With LAK, we obtain for ordered SnS0.5Te1.5 (P2/m, #10) (remark: doubtful: it includes the strain energy of another functional's geometry) an energy of formation of -0.02 eV per atom.
With PBE, we obtain for ThCr2Si2-type ScCo2Si2 (remark: doubtful: it includes the strain energy of another functional's geometry) an energy of formation of -0.78 eV per atom.
With rev-vdW-DF2, we obtain for SnGeSeTe (P21/m, #11) an energy of formation of -0.22 eV per atom.
Calculations on barium lead oxide (BaPbO3) (Imma, #74) with LDA yield an energy of formation of -2.03 eV per atom.
With r2SCAN, we obtain for Cd4ZnTe5 (R3m) an energy of formation of -0.55 eV per atom.
With rSCAN, we obtain for lutetium scandium tantalum oxide (LuScTa2O8) (Cm, #8) (remark: doubtful: it includes the strain energy of another functional's geometry) an energy of formation of -3.49 eV per atom.
Calculations on ThAgPO (P4/nmm, #129) with r2SCAN yield an energy of formation of -2.07 eV per atom.
Calculations on BaMg2Sb2 (P4/nmm) with vdW-DF-C09 (remark: doubtful: it includes the strain energy of another functional's geometry) yield an energy of formation of -0.67 eV per atom.
With LDA, we obtain for GeBiSbTe4 (R3m, #160) an energy of formation of -0.12 eV per atom.
Calculations on CsRb3F4 (Pm-3m) with r2SCAN yield an energy of formation of -2.86 eV per atom.
With revPBE, we obtain for BaSi2 (I41/amd) (remark: doubtful: it includes the strain energy of another functional's geometry) an energy of formation of -0.30 eV per atom. Experiment gives BaSi2 (Pnma) a formation enthalpy of -36.6 kcal/mol (298 K).
With PBEsol, we obtain for calcium magnesium cadmium oxide (CaMg3CdO5) (Imm2, #44) an energy of formation of -2.42 eV per atom.
With PBE, we obtain for yttrium bismuth antimonide (Y4Bi3Sb) (Pm-3m, #221) an energy of formation of -0.98 eV per atom.
Calculations on sodium lithium silver chloride (NaLiAg2Cl4) (Pmm2, #25) with PBEsol yield an energy of formation of -1.13 eV per atom.
With PBE, we obtain for Mg2Cd2Se3Te (P3m1, #156) an energy of formation of -0.85 eV per atom.
With r2SCAN, we obtain for tungsten titanium molybdenum sulfide (WTiMoS6) (P3m1, #156) (remark: doubtful: it includes the strain energy of another functional's geometry) an energy of formation of -1.09 eV per atom.
With PBEsol, we obtain for body-centered tetragonal ZnO an energy of formation of -1.46 eV per atom. Experimentally, ZnO (P63mc) has a formation enthalpy of -83.17 kcal/mol (powder, 298 K, inactive, BET 0.5 m2/g).
Calculations on a two-dimensional (2D) nanosheet of Pt3SeS5 with PET-MAD-S 1.6 (machine-learned potential) yield an energy of formation of -0.46 eV per atom.
With LDA, we obtain for beryllium tin arsenide (BeSnAs2) (R3m, #160) an energy of formation of -0.09 eV per atom.
With PBE, we obtain for cobalt nickel boride (CoNiB) (Ima2, #46) an energy of formation of -0.23 eV per atom.
Calculations on YLuAl2O6 (R32) with SCAN yield an energy of formation of -3.72 eV per atom.
Calculations on tungsten molybdenum rhenium selenide (WMo2ReSe8) (Pmm2, #25) with r2SCAN+rVV10 (remark: doubtful: it includes the strain energy of another functional's geometry) yield an energy of formation of -0.56 eV per atom.
Calculations on HfSeTe (P3m1, #156) with SevenNet-0 (machine-learned potential) (remark: doubtful: it includes the strain energy of another functional's geometry) yield an energy of formation of -1.08 eV per atom.
Calculations on zinc cadmium tungsten nitride (ZnCd2WN4) (Pc, #7) with LDA (remark: doubtful: it includes the strain energy of another functional's geometry) yield an energy of formation of -0.47 eV per atom.
With PBEsol, we obtain for yttrium indium nitride (YIn2N3) (Immm, #71) (remark: doubtful: it includes the strain energy of another functional's geometry) an energy of formation of -0.53 eV per atom.
Calculations on a two-dimensional (2D) nanosheet of Ga3TeSe2 with r2SCAN yield an energy of formation of -0.57 eV per atom.
With TPSS, we obtain for HfZrGa intermetallic (Ima2, #46) (remark: doubtful: it includes the strain energy of another functional's geometry) an energy of formation of -0.48 eV per atom.
Calculations on Cu2InGaO4 (P-3m1) with PBE yield an energy of formation of -1.16 eV per atom.
Calculations on CdSnS2 (P4/mmm) with PBE+D3(BJ) yield an energy of formation of -0.60 eV per atom.
Calculations on Sc4O3Se2S (C2, #5) with LDA (remark: doubtful: it includes the strain energy of another functional's geometry) yield an energy of formation of -2.60 eV per atom.
Calculations on GeSb2SeTe3 (R3m, #160) with r2SCAN (remark: doubtful: it includes the strain energy of another functional's geometry) yield an energy of formation of -0.11 eV per atom.
With PBE, we obtain for sodium silver chloride (NaAgCl2) (Pmmn, #59) an energy of formation of -1.18 eV per atom.